First-principles data

Mg₈RuPd₂ [Immm], Ru-99 Mossbauer data / r2SCAN meta-GGA / ruthenium isomer shift referenced to metallic ruthenium -0.43 mm/s / Mössbauer quadrupole coupling of ruthenium -0.38 mm/s / electric field gradient (EFG) Vzz at ruthenium nuclei -4.85 ×10²¹ V/m² / asymmetry parameter of the electric field gradient at Ru 0.19
LaRuAl [Pnma], Ru-99 Mossbauer data / r2SCAN meta-GGA / ruthenium isomer shift referenced to metallic ruthenium -0.05 mm/s / Mössbauer quadrupole coupling of ruthenium -0.61 mm/s / electric field gradient (EFG) Vzz at ruthenium nuclei -7.86 ×10²¹ V/m² / asymmetry parameter of the electric field gradient at Ru 0.10
URu₄B₄ [I4₁/acd], Ru-99 Mossbauer data / r2SCAN meta-GGA / ruthenium isomer shift referenced to metallic ruthenium -0.21 mm/s / Mössbauer quadrupole coupling of ruthenium -0.35 mm/s / electric field gradient (EFG) Vzz at ruthenium nuclei -4.46 ×10²¹ V/m² / asymmetry parameter of the electric field gradient at Ru 0.89
Zr₂RuZn [P4/mmm], Ru-99 Mossbauer data / r2SCAN meta-GGA / ruthenium isomer shift referenced to metallic ruthenium 0.03 mm/s / Mössbauer quadrupole coupling of ruthenium -0.12 mm/s / electric field gradient (EFG) Vzz at ruthenium nuclei -1.57 ×10²¹ V/m² / asymmetry parameter of the electric field gradient at Ru 0.00
V₄RuRh₄ [I4/mmm], Ru-99 Mossbauer data / r2SCAN meta-GGA / ruthenium isomer shift referenced to metallic ruthenium 0.07 mm/s / Mössbauer quadrupole coupling of ruthenium -0.47 mm/s / electric field gradient (EFG) Vzz at ruthenium nuclei -6.06 ×10²¹ V/m² / asymmetry parameter of the electric field gradient at Ru 0.08
La2RuIrIn4 [Amm2], 99Ru Mössbauer spectrum / r2SCAN meta-GGA / ruthenium isomer shift referenced to metallic ruthenium -0.49 mm/s / Mössbauer quadrupole coupling of ruthenium 1.22 mm/s / electric field gradient (EFG) Vzz at ruthenium nuclei 15.8 ×10²¹ V/m² / asymmetry parameter of the electric field gradient at Ru 0.22
C₁₅H₁₆INORu [P1̄], Ru-99 Mossbauer data / r2SCAN+rVV10 / ruthenium isomer shift referenced to metallic ruthenium -0.43 mm/s / Mössbauer quadrupole coupling of ruthenium 0.96 mm/s / electric field gradient (EFG) Vzz at ruthenium nuclei 12.4 ×10²¹ V/m² / asymmetry parameter of the electric field gradient at Ru 0.55
La₆RuIr [R3̄], Ru-99 Mossbauer data / r2SCAN meta-GGA / ruthenium isomer shift referenced to metallic ruthenium 0.46 mm/s / Mössbauer quadrupole coupling of ruthenium 0.02 mm/s / electric field gradient (EFG) Vzz at ruthenium nuclei 0.27 ×10²¹ V/m² / asymmetry parameter of the electric field gradient at Ru 0.00
Ni₂RuCu [P4/mmm], Ru-99 Mossbauer data / r2SCAN meta-GGA / ruthenium isomer shift referenced to metallic ruthenium 0.05 mm/s / Mössbauer quadrupole coupling of ruthenium -0.10 mm/s / electric field gradient (EFG) Vzz at ruthenium nuclei -1.30 ×10²¹ V/m² / asymmetry parameter of the electric field gradient at Ru 0.00
Ru₂SnSi [P4/mmm], Ru-99 Mossbauer data / r2SCAN meta-GGA / ruthenium isomer shift referenced to metallic ruthenium -0.58 mm/s / Mössbauer quadrupole coupling of ruthenium 0.16 mm/s / electric field gradient (EFG) Vzz at ruthenium nuclei 2.03 ×10²¹ V/m² / asymmetry parameter of the electric field gradient at Ru 0.00
Ni₃RuSi₄ [Pm], Ru-99 Mossbauer data / r2SCAN meta-GGA / ruthenium isomer shift referenced to metallic ruthenium -0.30 mm/s / Mössbauer quadrupole coupling of ruthenium 0.63 mm/s / electric field gradient (EFG) Vzz at ruthenium nuclei 8.10 ×10²¹ V/m² / asymmetry parameter of the electric field gradient at Ru 0.86
Sr₂NiRuZn₆ [R3̄m], Ru-99 Mossbauer data / r2SCAN meta-GGA / ruthenium isomer shift referenced to metallic ruthenium -0.24 mm/s / Mössbauer quadrupole coupling of ruthenium 0.17 mm/s / electric field gradient (EFG) Vzz at ruthenium nuclei 2.25 ×10²¹ V/m² / asymmetry parameter of the electric field gradient at Ru 0.00